Q: What does r2SCAN+rVV10 give for a free-standing (110)-oriented anatase TiO2 film (I41/amd, 4 cation layers thick) (bare) (remark: not checked against measurements)?
A: The ECN of cation layer 1 from each surface, averaged over the two sides is 4.0 and the ECN of cation layer 2 from each surface, averaged over the two sides is 5.4.

Task: estimate the r2SCAN on r2SCAN+rVV10 geometries result for a surface O atom (bonded to 3 Hf, and to W of the adsorbate; 1.1 Å below the adsorbate-free surface's top heavy atom) beside intact adsorbed WF6 on hydroxylated monoclinic HfO2(-111), with 2.3 terminal OH and 2.3 bridging OH per nm² (coverage 0.76 per nm²).
Answer: ground-state Bader charge of O -1.24 e and Bader charge on O in the core-hole state, including the charge of the hole -0.78 e

Task: estimate the RPBE on r2SCAN geometries result for vacancy-assisted Si migration in Rh (space group Fm-3m) (on Rh's site, paired with a vacancy of Rh) (remark: not checked against measurements).
Answer: migration barrier in all three dimensions 1.04 eV, highest saddle-point energy for solute jumps, relative to the most stable solute–vacancy pair 0.39 eV and solute–vacancy binding energy (positive = attractive) 0.16 eV

Task: estimate the hybrid DFT (HSE06) result for a W interstitial in Si (charge +1, spin 1/2, about C3v symmetry, nucleus: Si with 4 Si at 2.35 to 2.37 Å, 5.93 Å from the atom with the most spin, mean of 3 alike) (remark: sensitive to the k-mesh; the isotropic part lacks core polarization).
Answer: smallest-magnitude principal value of the ²⁹Si hyperfine tensor -6.22 MHz, middle principal silicon-29 HFC value by magnitude -6.25 MHz and largest-magnitude principal value of the ²⁹Si hyperfine tensor -9.18 MHz

Task: estimate the r2SCAN+rVV10 result for the band of the rock of SiH3 bonded to O (the lower in wavenumber of 2 such; one mode per cell) at the reacting site after the step O-H* + SiH3(NSi2H6) → O-SiH3* + disilazane on hydroxylated α-Al2O3(0001) with a bridging OH density of 15.3 nm⁻² (1.4 nm² cell) (remark: such values missed their lab check in r2SCAN+rVV10; the product may have lower forms).
Answer: harmonic wavenumber 758 cm^-1 and vibrational wavenumber in the harmonic approximation with hydrogen exchanged for deuterium 584 cm^-1

Task: estimate the rev-vdW-DF2 result for the reaction IrH(PF3)4(g) + 1/2 CH3OH(g) → Ir(s) + 4 PF3(g) + 1/2 CH4(g) + 1/2 H2O(g) (remark: this method missed its lab check, putting depositions too far uphill).
Answer: reaction energy from total electronic energies 1.41 eV, Gibbs free energy of reaction at 200 °C and 1 bar partial pressure of each gas -1.42 eV, Gibbs free energy of reaction at 300 °C and 1 bar partial pressure of each gas -1.96 eV and Gibbs free energy of reaction at 400 °C and 1 bar partial pressure of each gas -2.49 eV

Q: What does ωB97X-D3(BJ) give for the reactant complex of the gas-phase abstraction Rh(C2H4)2(acac) + CH3 → Rh(CH3C(O)CHC(CH2)O)(C2H4)2 + CH4 (doublet; acac: acetylacetonate)?
A: The interatomic distance R(C-H) for the bond cleaved during the reaction is 1.10 Å, the carbon-hydrogen bond order from Mayer analysis for the bond that the reaction breaks is 0.95, the carbon–hydrogen distance for the bond that the reaction forms is 4.50 Å and the Mayer bond order for the carbon–hydrogen bond established in the course of the reaction is 0.00.

Q: What does r2SCAN on r2SCAN+rVV10 geometries give for an S atom (bonded to 2 H, and to Ga of the surface; donating an H bond to O) of intact adsorbed H2S on bare, unpassivated amorphous InGaZnO4 (coverage 0.86 per nm²) (remark: one small patch, and a learned potential made the glass; at best metastable, as a reacted form is lower)?
A: The ground-state Bader charge of S is -0.05 e, the Bader charge on S in the core-hole state, including the charge of the hole is -0.11 e and the number of electrons gained by the adsorbate on core-hole formation from Bader analysis, which overestimates the charge transfer is 0.30.

Task: estimate the a collision-limit estimate on PBE0-D3(BJ) result for the gas-phase reaction HfMe3 → HfMe2 + Me (remark: not checked against measurements).
Answer: maximum possible log10 k∞ at 200 °C, k∞ in s⁻¹ -16.7, maximum possible log10 k∞ at 300 °C, k∞ in s⁻¹ -10.8 and maximum possible log10 k∞ at 400 °C, k∞ in s⁻¹ -6.6

Task: estimate the LC-ωPBE + transition-state theory with a kT/h prefactor result for a Si dangling bond (backed by three N) near the interface of Si3N4 on GaN(1-100) (5.0 Å into the amorphous Si3N4 from interface 2, total charge 0, reaction: Si• + H2 → Si-H + H) (remark: one path at one site in one model; the bonds that change differ from those named; the released atom ends up bonded, not free; an end point may not be fully relaxed; not checked against measurements).
Answer: log10 of the forward rate constant (s⁻¹) from the ZPE-corrected barrier at 125 °C 9.3 and log10 of the forward rate constant (s⁻¹) from the ZPE-corrected barrier at 400 °C 11.0

Q: What does r2SCAN-D4//ωB97X-D3(BJ) give for dissociative electron capture by gaseous MoO2ClI to give MoO2Cl⁻ and atomic iodine (remark: not checked against measurements; a ground state's spin is unsure)?
A: The thermochemical threshold E_th(0 K) is 0.70 eV.

Q: What does B2GP-PLYP-D3(BJ)//ωB97X-D3(BJ) give for C3H6 → C2H3 + CH3 (gas phase) (parent molecule: propene) (remark: not checked against measurements)?
A: The bond dissociation energy at 0 K is 4.24 eV.

Q: What does r2SCAN-D4/SMD//B3LYP-D4 give for peracetic acid (PAA) oxidation of the Si–Si bond of the Si model cluster SiH2(OH)–SiH3 in aqueous solution (3 further explicit waters, etchant at 1 mol/L, multistep oxidation) (remark: this method missed its lab check)?
A: The maximum Gibbs energy rise from the reactants or any minimum to a later transition state at 25 °C is 54.1 kJ mol⁻¹ and the log10 k (Eyring, per bond, k in s⁻¹, 25 °C, 1 M etchant) is 3.3.

Task: estimate the HSE06-D3(BJ)//r2SCAN+rVV10 result for the etch step (*O)Si(OH)3 + H2O(g) + H2O(g) → *OH + H2O(g) + Si(OH)4(g) (H2O breaking the last Si-O back bond, with a second H2O as the proton's relay; once the site has reacted with 1 H2O) on hydroxylated α-quartz SiO2(0001) (9.7 geminal silanols/nm²) (1.44 nm² cell).
Answer: bottom of the slab's unoccupied states relative to vacuum at the end of the step, with any evolved gas removed -1.73 eV

Q: What does LAK on r2SCAN geometries give for an O atom (bonded to 1 In and 3 Zn; to 3 Zn without the defect; 3.23 Å from the defect) at interstitial H (charge -1; as a hydroxyl; nearest metals Zn at 2.3 Å, Zn at 2.4 Å, Zn at 2.8 Å, Zn at 2.8 Å and In at 2.8 Å) in a-InGaZnO (In:Ga:Zn = 5:1:6) (remark: such values missed their lab check; a learned potential made the glass; it may ionize in a larger cell; metals trap two of the electrons, and in HSE06 such forms are almost never as stable as charge +1; includes a lasting rearrangement of the glass)?
A: The ¹⁷O NMR quadrupolar coupling parameter C_Q is -1.87 MHz.

Task: estimate the B3LYP-D4/C-PCM with no outer waters result for aqueous [Zn(H2NSO3)(H2O)5]⁺ (octahedral, singlet, ligand bound by 1 amide N; ligand, in any protonation state: sulfamate).
Answer: maximum harmonic vibrational wavenumber 3823 cm^-1

Task: estimate the r2SCAN+rVV10 result for the band of the skeletal bend at La bonded to five F and three O (mixed with the antisymmetric La-O stretch of O bonded to three La; the higher in wavenumber of 2 such; one mode per cell) on fluorinated hexagonal La2O3(0001), with 15.0 F per nm² (1.2 nm² cell) (remark: such values missed their lab check in r2SCAN+rVV10; one of several forms of this termination).
Answer: harmonic wavenumber 483 cm^-1

Task: estimate the B2GP-PLYP-D3(BJ)//ωB97X-D3(BJ) result for the gas-phase dissociative ionization e⁻ + PCl2(OEt) → PCl(OEt) + Cl⁺ + 2 e⁻ (remark: not checked against measurements).
Answer: thermochemical threshold E_th(0 K) 16.39 eV

Q: What does DFT (r2SCAN) give for Mo (space group Im-3m) (in uniaxial strain normal to (110), lateral lattice held) (remark: past the first instability in r2SCAN)?
A: The length of the most stretched Mo–Mo bond at 21% tensile strain is 3.123 Å, the length of the most stretched Mo–Mo bond at 24% tensile strain is 3.181 Å, the length of the most stretched Mo–Mo bond at 27% tensile strain is 3.239 Å, the length of the most stretched Mo–Mo bond at 30% tensile strain is 3.298 Å, the length of the most stretched Mo–Mo bond at 33% tensile strain is 3.357 Å and the length of the most stretched Mo–Mo bond at 36% tensile strain is 3.416 Å.

Q: What does vdW-DF2 give for dicobalt hexacarbonyl tert-butylacetylene adsorbed on TiN(111), with a full layer of O in the places of the next N (coverage 0.68 per nm², intact) (remark: not checked against measurements; an idealized termination)?
A: The adsorbate binding energy E_b (more negative = stronger binding) is -0.77 eV.

Task: estimate the hybrid DFT (HSE06) result for an added F atom (bonded to 1 Si at 1.58 Å; 4.1 Å into the amorphous SiO2 from the interface) at a Si dangling bond (backed by three O) with added F (charge 0; 3.9 Å into the amorphous SiO2 from the interface) in a stack of SiO2 on (001) silicon (model 3) (remark: one small model of the interface).
Answer: IAO atomic charge of fluorine in the electronic ground state -0.55 e

Task: estimate the hybrid DFT (HSE06) result for a substitutional nitrogen impurity (N_O) in amorphous In-Ga-Zn-O of composition In:Ga:Zn = 2:1:3 (at an O site originally bonded to Zn at 1.88 Å, Zn at 1.92 Å, In at 2.04 Å, Fermi level at the conduction band minimum, against ½N2 and ½O2) (remark: a learned potential made the glass; not checked against measurements, and a related check on crystals missed; a single hole may be bound too weakly; one site in one model).
Answer: formation energy at charge 0 4.49 eV

Task: estimate the ωB97M(2)//PBE0-D3(BJ) result for the gas-phase reaction CuCp + H2O → Cu(OH) + CpH (remark: not checked against measurements; the saddle lies below the separated products; the barrier from the reactants' complex may be much higher).
Answer: apparent enthalpy barrier of the single step at 298 K, relative to infinitely separated reactants 10.3 kJ mol⁻¹

Task: estimate the transition-state theory on optB88-vdW//r2SCAN+rVV10 result for the reaction HfCp(NMe2)3 → Hf(C5H5)(NMe2)2* + NMe2* (HfCp(NMe2)3 = (cyclopentadienyl)tris(dimethylamido)hafnium) at a full inhibitor layer of 1-hexyne (bound by BuCCH → C6H9* + ½ H2; 6.3 per nm²) on Ru(0001) (clean surface) (1.57 nm² cell, gas at 10 Pa) (remark: not checked against measurements; a surface atom is drawn up, over an unknown barrier; from a constrained structure, not a true saddle; with estimated vibrations).
Answer: log10 of the rate constant from the adsorbed state in s⁻¹ at 250 °C -80.4

Q: What does hybrid DFT (HSE06) give for wurtzite-structure AlN containing 6.25 at.% magnesium and 2.08 at.% tungsten relative to total cations (stress-free, one quasi-random Al44Mg3WN48 cell, single domain) (remark: not checked against measurements)?
A: The stiffness coefficient C11 is 381 GPa, the stiffness coefficient C12 is 138 GPa, the stiffness coefficient C13 is 109 GPa, the stiffness coefficient C33 is 333 GPa and the stiffness coefficient C44 is 116 GPa.

Q: What does RPBE give for S at the Rh/TiN coincidence phase boundary with (111) planes facing each other and N-terminated TiN (one solute atom per 1.00 nm², matched at 16:13 surface cells, rotated by 13.9°, TiN strained by -0.4% and -0.4%) (remark: the same calculation in r2SCAN missed its lab check; an idealized interface, with no sites tried inside the TiN)?
A: The ΔW_sep per solute atom (Rice-Wang), solute on the Rh fracture surface, negative for embrittlement is -2.03 eV.

Task: estimate the LAK ΔSCF on r2SCAN geometries result for an In atom (with a share of the trapped electrons; neighbours O at 2.15, 2.17, 2.20 and 2.34 Å; nearest metal In at 2.85 Å; 2.62 Å from the defect) at interstitial H (charge -1; as a hydroxyl; nearest metals Ga at 2.4 Å, In at 2.6 Å, In at 2.6 Å, In at 2.6 Å and In at 2.9 Å) in a-InGaZnO (In:Ga:Zn = 2:2:1) (remark: not checked against measurements; a learned potential made the glass; it may ionize in a larger cell; metals trap two of the electrons, and in HSE06 such forms are almost never as stable as charge +1; without the cell's charged background, about 0.2 eV higher per unit of positive charge).
Answer: In 3d XPS binding energy shift vs. the mean over In atoms in the defect-free film -0.60 eV

Q: What does binary-encounter-Bethe (BEB) theory on Hartree-Fock orbitals with an ωB97M-V threshold give for gaseous SiH2(OH2) (name: aquadihydridosilicon) (remark: not checked against measurements)?
A: The ionization rate constant K_iz for Maxwellian electrons at T_e = 2 eV is 7.3e-16 m³/s, the ionization rate constant K_iz for Maxwellian electrons at T_e = 3 eV is 3.9e-15 m³/s, the ionization rate constant K_iz for Maxwellian electrons at T_e = 5 eV is 1.8e-14 m³/s and the ionization rate constant K_iz for Maxwellian electrons at T_e = 10 eV is 6.8e-14 m³/s.

Q: What does DFT (r2SCAN) give for Al on Ge's site next to As on Ge's site in diamond-cubic Ge (space group Fd-3m) (at the measured lattice, charge 0) (remark: such values missed their lab check; one k-point can split like atoms by about 0.3 eV)?
A: The initial-state ΔE_B(Ge 2p) w.r.t. perfect crystal (avg. of 3 atoms at r = 3.1 Å from defect center, lower-valued of 2 site types at this r) is -0.47 eV, the initial-state ΔE_B(Ge 2p) w.r.t. perfect crystal (avg. of 3 atoms at r = 3.1 Å from defect center, higher-valued of 2 site types at this r) is 0.37 eV, the initial-state Ge 2p core-level binding-energy shift relative to the perfect crystal, averaged over 2 atoms 4.2 Å from the defect center is 0.07 eV, the initial-state ΔE_B(Ge 2p) w.r.t. perfect crystal (avg. of 3 atoms at r = 5.1 Å from defect center, lower-valued of 2 site types at this r) is -0.07 eV and the initial-state ΔE_B(Ge 2p) w.r.t. perfect crystal (avg. of 3 atoms at r = 5.1 Å from defect center, higher-valued of 2 site types at this r) is 0.07 eV.

Q: What does CCSD(T)//ωB97X-D3(BJ) give for the gas-phase dissociative ionization e⁻ + SiMe(NEt2) → Si(NEt2) + CH3⁺ + 2 e⁻ (remark: not checked against measurements)?
A: The thermochemical threshold E_th(0 K) is 12.88 eV.

Task: estimate the ωB97X-D3(BJ) result for the reactant complex of the gas-phase protolysis Pt(acac)2 + HCl → Pt(acac)Cl + Hacac (singlet; Hacac: acetylacetone (enol), acac: acetylacetonate).
Answer: hydrogen–oxygen distance for the bond that the reaction forms 1.98 Å and Mayer bond order for the hydrogen–oxygen bond established in the course of the reaction 0.02

Q: What does ωB97M-V/SMD//B3LYP-D4 with 12 explicit outer waters give for the aqueous equilibrium [Cu(CN)2(H2O)2]⁻ + CN⁻ ⇌ [Cu(CN)3]²⁻ + 2 H2O (ligand, in any protonation state: cyanide) (remark: this method missed its lab check; the method's mean absolute error on like measurements is 1.8 log units)?
A: The base-10 logarithm of the binding constant K at 25 °C is 6.5 and the standard-state reaction Gibbs free energy (25 °C) is -37.3 kJ mol⁻¹.